Calculated properties

According to r2SCAN+rVV10 on r2SCAN geometries, an extra Ta atom in amorphous Si2N2O (mean over cells' lowest sites) (remark: not checked against measurements; a learned potential made the glass; the guest binds to a flaw of the glass in some cells) has a transition level above valence band (+3/+2) of 0.13 eV, a transition level above valence band (+2/+1) of 0.67 eV and a transition level above valence band (+1/0) of 1.93 eV.

At the LC-ωPBE-D3(BJ)/SMD//B3LYP-D4 with no outer waters level, the aqueous conversion of [Ce(HO2)(O2)(H2O)5]⁺ (roughly capped square antiprismatic, singlet, ligand bound by 3 O and 1 OH, protonated at coordinated O) to [Ce(HO2)(O2)(H2O)3]⁺ (capped trigonal prismatic, singlet, ligand bound by 3 O and 1 OH, protonated at coordinated O) (balanced by liquid water; ligand, in any protonation state: peroxide) (remark: not checked against measurements) shows a standard Gibbs energy change at 25 °C of -7.2 kJ/mol.

At the rev-vdW-DF2//r2SCAN+rVV10 level, Si(110) with a full top-site H termination (one H per top Si atom) after adsorbing 3.2 HCl per nm² (simulation cell with a 1.25 nm² cross-section parallel to the surface) (remark: a rebuilt layer, which a real surface needn't reach; r2SCAN+rVV10 missed its lab check on level shifts) shows a shift of the vacuum level from the unmodified surface (against the potential deep in the slab) of 0.55 eV.

According to r2SCAN on r2SCAN+rVV10 geometries, one HF molecule in As₂Se₃ glass (at one supercell's bottleneck, with a closest H–Se contact of 2.60 Å and its centre 2.19 Å from the nearest atom of the empty host) (remark: not checked against measurements; a learned potential made the glass; the gas only turns or shifts at the saddle; a lower path may be missing) has a barrier to permeation (highest point of the easiest path through the glass, relative to the free gas) of 0.18 eV and a barrier to diffusion (highest point of the easiest path through the glass, relative to the lowest site) of 0.58 eV.

According to r2SCAN on r2SCAN+rVV10 geometries, the reaction In-O + H2 → In-H + H-O of one molecule with one In-O bond in amorphous InGaZnO4 (at one 2.26 Å bond picked as typical, with the attacked In bonded to 6 O, and the leaving O to 2 Zn and 2 In at angles of 90°, 99° and 132° to the bond) (remark: the same calculation in r2SCAN+rVV10 missed its lab check on reaction energies; a learned potential made the glass; other bonds change too; the search is unsure in glasses with a metal; reducing the cations instead may be far more favourable) has a reaction energy (from the free gas and the empty glass, negative if favourable) of 1.23 eV.

According to HSE06 on r2SCAN+rVV10 geometries, a bilayer of MoSiGeN4 (N-Si-N-Mo-N-Ge-N from the bottom) on WSi2N4 in AbBcBbA BaAcAaB stacking (sites lettered from the bottom, anions in capitals, strained to a common lattice) (remark: not checked against measurements) has a valence band maximum relative to the vacuum above (at Γ) of -6.040 eV, a share of the valence band maximum on layer 1 from the bottom of 97 %, a share of the valence band maximum on layer 2 from the bottom of 3 %, a conduction band minimum relative to the vacuum above (at K) of -4.216 eV, a share of the conduction band minimum on layer 1 from the bottom of 0.00 % and a share of the conduction band minimum on layer 2 from the bottom of 100 %.

According to a collision-limit estimate on ωB97M-V//PBE0-D3(BJ), the gas-phase reaction [Lu(OMe)3]2 → 2 Lu(OMe)3 (remark: not checked against measurements) has a log10 of an upper bound on the high-pressure rate constant in s⁻¹ (200 °C) of -11.6, a log10 of an upper bound on the high-pressure rate constant in s⁻¹ (300 °C) of -6.1 and a log10 of an upper bound on the high-pressure rate constant in s⁻¹ (400 °C) of -2.3.

According to TASK, Ge on Hf's site near the interface of monoclinic HfO2(001) on amorphous SiO2 (0.5 Å into the monoclinic HfO2 from interface 2, at a site bonded to 7 O) (remark: one site in one model; includes a wider rearrangement of the stack; the same calculation in HSE06 missed its lab check) has an effective correlation energy U (charge 0) of 4.43 eV.

At the RPBE on r2SCAN geometries level, vanadium diffusing by the vacancy mechanism in titanium silicocarbide (space group P6₃/mmc) (Si-site substitutional–vacancy pair, vacancy also on the Si site) shows a magnetic moment of V (in the lowest state) of 0 μB.

At the PBEsol on r2SCAN geometries level, one impact of a neutral 25 eV Kr atom on clean monoclinic HfO₂(1̄11) surface (at normal incidence, lateral offsets 0.80 Å from O (1.2 Å down from the top) and 1.59 Å from Hf (1.2 Å down from the top), surface at 0 K, at F_max on the projectile) (remark: not checked against measurements; one trajectory, not a mean) shows a potential energy (relative to the slab at rest and the projectile far away) of 11.43 eV.

At the optB88-vdW//rev-vdW-DF2 level, CH3NH2 adsorbed on Al-terminated NiAl(100) (remark: the same calculation in rev-vdW-DF2 missed its lab check on binding energies) shows a harmonic free energy of adsorption at 10 Pa (200 °C) of -0.22 eV, a harmonic free energy of adsorption at 10 Pa (300 °C) of 0.02 eV and a harmonic free energy of adsorption at 10 Pa (400 °C) of 0.27 eV.

According to PW6B95-D3(BJ)//ωB97X-D3(BJ), the Mo(CH₂CHCH₂)₄ + SiH₃N(CH₃)₂ → Mo(CH₂CHCH₂)₃(N(CH₃)₂) + SiH₃CH₂CHCH₂ ligand-transfer reaction in the gas phase (remark: not checked against measurements; part of the path wasn't followed, so the barrier may be higher) has an activation enthalpy at 298 K (from separated reactants, singlet path) of 188.1 kJ/mol.